Crystal	Symmetry	Functional	Magnetic moment [μB/atom]
Na<sub>3</sub>FeO<sub>3</sub> (sodium iron oxide)	P-1	DFT (r2SCAN)	0.00
Sc<sub>2</sub>PtIn<sub>8</sub> intermetallic	P4/mmm	DFT (r2SCAN)	0.00